DFT results

YAu2Al3 in P6/mmm by PBEsol → heat of formation -0.63 eV atom⁻¹
dolomite-type SrMgC2O6, (0001) in-plane biaxial strain of +2% by SevenNet-l3i5 (machine-learned potential) → cell volume per atom 12.1 Å³ per atom
potassium cadmium fluoride (K2CdF6) in Fm-3m by LDA → heat of formation -2.20 eV atom⁻¹
Ca-Pt-Pd compound Ca2PtPd in Fm-3m by PET-OMAD-S (machine-learned potential) → longitudinal sound speed in the polycrystalline material 3.453 km/s, transverse elastic wave velocity in the polycrystal 1.543 km/s, θD from elastic constants 189.6 K
VMn2Zn in P4/mmm by PBEsol+DMFT → maximum dynamically screened moment of a d shell in the paramagnetic state 2.231 μ_B, largest instantaneous d-shell magnetic moment 2.874 μ_B
Y-Pb compound YPb2 in P2_1/m by r2SCAN+SOC (remark: doubtful) → density of states N(E) averaged over approximately EF ± 0.4 eV 0.519 states/eV per atom
Sc3Zr3Ru3Cu2Pt in Imm2 by r2SCAN → cell volume per atom 17.1 Å³ per atom
Mg-Lu-Y compound MgLu3Y2 in P4/mmm by PBEsol → C33 58.20 GPa, C44 39.15 GPa, Hill-averaged Poisson ratio 0.254, longitudinal sound speed in the polycrystalline material 3.297 km/s, transverse elastic wave velocity in the polycrystal 1.894 km/s, θD from elastic constants 206.6 K
Ta-Ni compound Ta2Ni in I4/mmm by N12 → density of states N(E) averaged over approximately EF ± 0.2 eV 0.927 states/eV per atom, average band velocity magnitude at EF 3.863 10⁵ m/s
lithium cobalt phosphide (LiCo6P4) in P-6m2 by r2SCAN → cell volume per atom 10.9 Å³ per atom
Mg5SSeTe3 in R3m by PBEsol → cell volume per atom 29.5 Å³ per atom
NbWMo4 in P3m1 by optB86b-vdW → cell volume per atom 15.9 Å³ per atom
Ag4TiGeS6 in P1 by optPBE-vdW → cell volume per atom 23.2 Å³ per atom
BaMgPd2Zn2 in P-3m1, -0.5% biaxial strain in the (11-20) plane by r2SCAN (remark: without LO-TO splitting) → highest-frequency Γ mode without LO–TO splitting 241 1/cm
Pb3ZnS2Se2 in R3m by r2SCAN+SOC → cell volume per atom 26.5 Å³ per atom
TlK4CuO2S in P4/mmm by HISS+SOC → θD from elastic constants 207.3 K